LiInI4 in C2, #5 by DFT (PBE) => crystal density 2.52 g/cm3, energy above the convex hull of competing phases 7 meV/atom, atomization energy per atom 2.30 eV per atom
LiEuScTe3 in Cmcm by r2SCAN+rVV10 => bulk modulus 43 GPa
AlCrO3 in R-3 by DFT (PBE) => formation energy per atom -2.45 eV per atom
BaLa2I8 in C2/m, #12 by DFT (r2SCAN) => calculated energy gap 2.65 eV
Al(OH)F2 in Cc, #9 by DFT (r2SCAN) => mean atomic volume 8.6 Å³ per atom
K2NiBr6 in Fm-3m, #225 by r2SCAN+rVV10 => mean atomic volume 28.3 Å³ per atom
TlBiFe2O5 in P4/mmm, #123 by r2SCAN with spin-orbit coupling in second variation => r2SCAN m_orb at the site with the largest local moment 0.018 Bohr magnetons
RbLaCuTe3 in C2/m, #12 by the learned potential PET-MAD, at its own relaxed structure and not DFT's => volume V after geometry optimisation with a machine-learned force field 34.60 Å³ per atom, MLIP formation energy (MLIP-relaxed structures) -1.159 eV per atom, MLIP energy above competing phases (MLIP-relaxed structures) 71 meV/atom
Na3I2Cl in P-3m1, #164 by hybrid DFT (HSE06) => calculated minimum direct band gap 4.44 eV
Al4SiC4 in P63mc by DFT (r2SCAN) => atomization energy per atom 5.69 eV per atom
CrWF6 in R-3, #148 by r2SCAN+rVV10 fit to orders, Monte Carlo => Curie point from a fit to magnetic orderings 112 K
Ta2NbPN in Cmcm, #63 by DFT (r2SCAN) => G 120 GPa, Young modulus 313 GPa